Calculated properties

PBEsol gives MgCu2WO6 [R3] a softest optical mode frequency at q = 0 (negative if unstable) of 95.84 cm-1.
PBEsol gives orthorhombic RbAu2PSe4 [I222] a ΔEf of -0.32 eV per atom.
LDA gives cubic FeRhCoSi [F-43m] a net spin moment of 1.13 μB per atom.
PBEsol gives ZrTiPd2Si4 [P4mm] an elastic modulus C33 of 203.2 GPa, an elastic modulus C44 of 96.69 GPa, a Voigt-Reuss-Hill Poisson ratio ν_VRH of 0.251, a speed of sound (longitudinal, polycrystalline) of 6.339 km s⁻¹, a S-wave velocity of the polycrystalline material of 3.656 km s⁻¹ and a Debye characteristic temperature from elastic data of 488.6 K.
RS-DDH predicts that KAuO2 [C2/m] has a theoretical energy gap of 3.77 eV.
PBEsol gives tetragonal Zr3RuCd2 [P4/mmm] a volume of 19.6 Å3/atom.
PET-MAD-S 1.6 (machine-learned potential) predicts that TiPt2 [Immm] has a G_VRH of 75.34 GPa, an E_VRH of 199.7 GPa, a Voigt-Reuss-Hill Poisson ratio ν_VRH of 0.325, a speed of sound (longitudinal, polycrystalline) of 4.291 km s⁻¹, a S-wave velocity of the polycrystalline material of 2.183 km s⁻¹ and a Debye characteristic temperature from elastic data of 293.2 K.
HSE06 predicts that tetragonal BaCaLa2Au [P4/mmm] has a theoretical energy gap of 0.00 eV.